DFT results

At the VASP (PBE) level, B in Si(001) under +4% strain exposed to Sb at Δμ_Sb = −0.45 eV shows a potential for clearing of -1.01 eV, a distance in chemical potential to a phase boundary of 0.43 eV and an E_segr of -0.0275 eV.